Calculated properties

Crystal & Symmetry & Case & Theory & Remark & Bulk modulus [GPa] \\
\hline
AlIn$_2$N$_4$Y & Cm & - & PET-MAD-S 1.6 (machine-learned potential) & - & 138 \\
L12 Pt3Sn & Pm-3m & - & MACE-MPA-0 (machine-learned potential) & - & 205 \\
HgMg$_3$ & Pm$\bar{3}$m & fixed Mg$_3$In cell & GGA-PBE & - & 32 \\
Ca3AsI3 & Pm-3m & - & PET-MAD-S 1.6 (machine-learned potential) & - & 31 \\
ClH$_2$Y & P6/mmm & - & PET-OMAD-S (machine-learned potential) & - & 61 \\
AsAu$_2$Na$_4$Sb & Amm2 & - & PET-MAD-S 1.6 (machine-learned potential) & - & 26 \\
BiHgMg & F$\bar{4}$3m & - & SevenNet-0 (machine-learned potential) & - & 45 \\
AgAlAu & R3m & - & EAM (force field) & doubtful: it relaxed to a cell whose proportions differ from the given one's by over 8% & 117 \\